Simulation summary

Within a collision-limit estimate on ωB97M-V//PBE0-D3(BJ), the gas-phase reaction MoO2H2 → MoO2H + H (remark: not checked against measurements) is found to have a log10 of the upper-bound first-order rate constant (s⁻¹) in the high-pressure limit at 200 °C of -15.5, a log10 of the upper-bound first-order rate constant (s⁻¹) in the high-pressure limit at 300 °C of -9.8 and a log10 of the upper-bound first-order rate constant (s⁻¹) in the high-pressure limit at 400 °C of -5.8.
Within PBEsol on HSE06 geometries, the Cu_i–C_Si center in α-quartz SiO2 (charge 0, spin 1/2, about C2 symmetry, nucleus: Si with 4 O at 1.59 to 1.67 Å, 3.76 Å from the atom with the most spin, mean of 2 alike) is found to have a site spin magnetisation (Voronoi-cell integration) of 0.001 electrons.
Within PBE0-D3(BJ)//ωB97X-D3(BJ), the addition reaction WO2Cl2 + H2 → W(OH)2Cl2 in the gas phase (remark: not checked against measurements; strong spin-orbit coupling is left out) is found to have an enthalpy of activation at 298 K (singlet pathway, from separated reactants) of 228.2 kJ/mol.
Within r2SCAN + T-matrix and Boltzmann transport, Be_Ga in beta-Ga2O3 [C2/m] (tetrahedral Ga site, -1 charge state, free-carrier scattering neglected, defect concentration 1 × 10²⁰ cm⁻³, T = 300 K, RTA) (remark: this method missed its lab check on dopants that give free carriers; the defect's scattering is probably a little low; the change in the bonds probably reaches beyond the atoms calculated) is found to have a 50% accumulation frequency of the lattice thermal conductivity of 2.2 THz and a MFP below which phonons contribute 50% of the lattice thermal conductivity of 89 nm.
Within r2SCAN+rVV10, a substrate-free HfO2 film 2 cation layers thick, cut parallel to the (001) plane of the tetragonal P42/nmc crystal (hkl relative to a 3.6 Å × 3.6 Å × 5.2 Å cell, unpassivated, symmetry enforced) (remark: not checked against measurements) is found to have a polymorph energy of the bulk from which the slab was cut, measured from the monoclinic (P21/c) bulk of 127.8 meV per cation.
an isolated Al⁰–Mn⁰ atom pair (lowest-energy state found, μ > 0 for Mn(δ+) polarity) was studied in scalar-relativistic r2SCAN, where its dipole at 0.45 Å internuclear separation equals 4.15 D, its dipole at 0.5 Å internuclear separation equals 3.26 D, its dipole at 0.6 Å internuclear separation equals 1.91 D, its dipole at 0.7 Å internuclear separation equals 0.50 D, its dipole at 0.8 Å internuclear separation equals -0.71 D and its dipole at 0.9 Å internuclear separation equals 1.91 D.
Within RPBE, sulfur grain-boundary diffusion along the CSL Σ5 (310)[001] symmetric tilt boundary in face-centred cubic copper (remark: the same calculation in r2SCAN missed its lab check) is found to have an excess energy of S on a substitutional site over the most favorable S configuration there of 0.00 eV, a relative stability of the S_Cu–V_Cu pair (energy above the most stable S state there) of 0.35 eV and a ΔE of the S interstitial or interstitialcy vs. the most stable S configuration there of 0.27 eV.
Within HSE06, N on O's site in amorphous Ga-Zn oxide (Ga:Zn = 2:1) (at an O site originally bonded to Ga at 1.84 Å, Ga at 1.86 Å, Ga at 1.89 Å) (remark: a learned potential made the glass; not checked against measurements, and a related check on crystals missed; one site in one model) is found to have an incorporation energy of ½N2 into the O vacancy (initial charge 0, final charge -1, Fermi energy at the CBM, negative if exothermic) of -1.05 eV and an incorporation energy of ½N2 into the O vacancy (initial charge +2, final charge -1, Fermi energy at the CBM, negative if exothermic) of -2.27 eV.
Within r2SCAN, interstitial P in zinc-blende GaP [F-43m] (charge +1) (remark: such values missed their lab check, which had only other elements) is found to have a P 2p EB(defective) − EB(pristine) in the initial-state picture for an atom 3.3 Å from the defect centre of 0.24 eV, a mean initial-state P 2p binding energy shift of 2 atoms at 3.6 Å from the defect centre, relative to the pristine crystal of 0.29 eV, a mean initial-state Ga 2p binding energy shift of 2 atoms at 3.8 Å from the defect centre, relative to the pristine crystal of 0.21 eV, a P 2p EB(defective) − EB(pristine) in the initial-state picture for an atom 4.0 Å from the defect centre of 0.50 eV, a mean initial-state Ga 2p binding energy shift of 2 atoms at 4.0 Å from the defect centre, relative to the pristine crystal of 0.59 eV and a Ga 2p EB(defective) − EB(pristine) in the initial-state picture for an atom 4.8 Å from the defect centre of 0.46 eV.
SiCl3I* on TiSi2(131) (C54 phase, Si/Ti termination, cell with a < b < c) was studied in detailed balance with unit sticking on RPBE//rev-vdW-DF2 (remark: the same calculation in rev-vdW-DF2 missed its lab check on binding energies; an adsorbate has partly split; some starts fell apart, so it may be short-lived), where its common logarithm of the desorption rate coefficient k_des in s⁻¹ at 200 °C equals 8.4, its common logarithm of the desorption rate coefficient k_des in s⁻¹ at 300 °C equals 9.7 and its common logarithm of the desorption rate coefficient k_des in s⁻¹ at 400 °C equals 10.6.
Within r2SCAN + T-matrix and Boltzmann transport, B_i in AlN (q = +3, defect density 1×10²⁰ cm⁻³, without phonon-carrier scattering) (remark: this method missed its lab check on dopants that give free carriers; the defect's scattering is probably a little low) is found to have a mean defect scattering rate of 2 THz phonons of 0.69 ns⁻¹, a mean defect scattering rate of 3 THz phonons of 4.7 ns⁻¹, a mean defect scattering rate of 4 THz phonons of 25 ns⁻¹, a mean defect scattering rate of 6 THz phonons of 200 ns⁻¹, a mean defect scattering rate of 8 THz phonons of 190 ns⁻¹ and a mean defect scattering rate of 12 THz phonons of 210 ns⁻¹.
Within r2SCAN+rVV10, a surface Al atom (bonded to 3 O and F, and to F of the adsorbate; 3.2 Å below the adsorbate-free surface's top heavy atom) beside reacted XeF2 (split into Xe (with no bond to the surface) and 2 × F (on Al)) on amorphous Al2O3 with 7.2 F atoms/nm² (adsorption density 0.90 nm⁻²) (remark: one small patch, and a learned potential made the glass; the surface is metastable, as it has a lower form; other products may be lower) is found to have a minimum bond distance r_min(Al–O) of 1.71 Å, a maximum Al–O bond length of 1.86 Å, a d_Al-F of 1.75 Å and an Al–F bond length to the adsorbate of 1.78 Å.